Calculated properties

r2SCAN+rVV10 run on H-covered InN(0001) surface, reaction In(CH3)3(g) + H* → In(CH3)2* + CH4(g) (exchange with a surface group; the molecule's C atom bonds to the surface group's H atom, and the rest of the molecule stays on the surface) at a surface In atom, H on three top atoms in four, 1.30 nm² cell (remark: not checked against measurements; a carrier lies partly on the slab's underside; other bonds change too; the product isn't quite the equation's) finished: reaction energy (from the separated reactants to the adsorbed products, before desorption) = -1.92 eV
LAK on r2SCAN geometries run on In-Ga-O in the amorphous phase (In:Ga at. ratio 1:5), O atom (bonded to 4 Ga; 2.56 Å from the defect) at interstitial H (charge +1; as a hydroxyl; nearest metals Ga at 2.3 Å, Ga at 2.5 Å, Ga at 2.5 Å, Ga at 2.7 Å and Ga at 3.2 Å) (remark: such values missed their lab check; a learned potential made the glass) finished: quadrupole coupling C_Q of ¹⁷O = -2.97 MHz
harmonic transition-state theory on optB88-vdW//rev-vdW-DF2 run on SiHCl3* → SiHCl2* + Cl* on F-precovered, Si-terminated tetragonal MoSi2(112) (14.5 F/nm²), 1.24 nm² cell (remark: the same calculation in rev-vdW-DF2 missed its lab check on clean surfaces' barriers; the surface itself rearranges; the layer has a lower arrangement that the search missed; the layer rearranges into a higher form than its reference, and a lower one may exist; may include a further rebuilding of the surface) finished: log10 of the forward rate constant in s⁻¹ (200 °C) = -21.3, log10 of the forward rate constant in s⁻¹ (300 °C) = -15.5, log10 of the forward rate constant in s⁻¹ (400 °C) = -11.5
r2SCAN meta-GGA run on hexagonal V2AlC (space group P63/mmc, #194), interstitial Cd diffusion finished: magnetic moment of Cd (in the lowest state) = 0 μB, relaxation volume (in the lowest state) = 21.0 Å³, shortest Cd-V distance (in the lowest state) = 2.75 Å, shortest Cd-Al distance (in the lowest state) = 2.87 Å
PBEsol + non-self-consistent spin-orbit coupling on rescaled r2SCAN geometries run on tetragonal Pt2Si (space group I4/mmm, #139), suspended (112)-oriented film, 0.2 nm in thickness,, 1 atomic layer, 300 K, current along [11-1] (remark: not checked against measurements) finished: ballistic conductance per width = 2.66 G₀/nm, ballistic conductance per cross-sectional area = 1.02 ×10¹⁵ S/m², ratio to the bulk's ballistic conductance per area = 1.34, ratio to the bulk's conductivity (at the same constant relaxation time) = 1.03
r2SCAN on r2SCAN+rVV10 geometries run on clean NiSi(010) (Pnma setting, b the shortest axis), C atom (bonded to O and Co, and to Si of the surface) of intact adsorbed dicobalt hexacarbonyl tert-butylacetylene, coverage 0.44 per nm² (remark: the thin slab distorts; the surface is metastable, as it has a lower form; partly dissociated, with a bond stretched by over 18%; a bond of the surface opens) finished: Bader charge of C (ground state) = 0.44 e, Bader charge of C (with the core hole, counting its charge) = -0.20 e, adsorbate's gain of Bader electrons with the core hole (which overstates the charge transfer) = 0.91
RPBE on r2SCAN geometries run on tetragonal Nb4N3 (space group I4/mmm, #139), solute Na atoms, rich limits set by the pure elements or spontaneous vacancies, ignoring other compounds (remark: not checked against measurements) finished: equilibrium activation energy of diffusion as an interstitial, from its most stable site (Nb-rich) = 8.49 eV, equilibrium activation energy of diffusion as an interstitial, from its most stable site (N-rich) = 9.87 eV
ωB97X-D3(BJ) run on transition state for gas-phase ligand exchange between TaH2(CH3O)3 and AlH3 to give TaH3(CH3O)2 and AlH2(CH3O), singlet path finished: Ta-O distance (breaking bond) = 1.97 Å, Ta-O Mayer bond order (breaking bond) = 0.84, Al-H distance (breaking bond) = 1.81 Å, Al-H Mayer bond order (breaking bond) = 0.34, Ta-H distance (forming bond) = 1.86 Å, Ta-H Mayer bond order (forming bond) = 0.60